Calculated properties

Task: estimate the DFT-LDA result for Mg-substituted perovskite CaTiO$_3$ (1 Mg on Ca sites per 8 formula units) (at zero stress, Pm phase, pseudocubic a ≤ b ≤ c) (remark: not checked against measurements; the perovskite cell's tilts and polarity may come from its cation order).
Answer: average M–X–M angle between connected octahedra 150.9 degrees and largest departure of a unit-cell angle from 90° 1.3 degrees

Q: What does r2SCAN+rVV10 give for the 8-formula-unit CaTiO$_3$ perovskite supercell with 1 Sr substituted for Ca and 1 Hf for Ti (stress-free P1 structure, one SQS configuration, axes of the pseudocubic cell with a ≤ b ≤ c) (remark: not checked against measurements; the perovskite cell's tilts and polarity may come from its cation order)?
A: The average M–X–M angle between connected octahedra is 154.6 degrees and the largest departure of a unit-cell angle from 90° is 0.9 degrees.